Computed values

Crystal & Space group & System & Theory & ⟨v$_{F}$⟩ [×10⁵ m/s] \\
\hline
HfSn$_{2}$ & P6$_{2}$22 & r2SCAN lattice parameters and atomic positions & HSE06 & 8.18 \\
CaZn$_{2}$Si$_{2}$ & I4/mmm & r2SCAN lattice parameters and atomic positions & PBEsol & 8.54 \\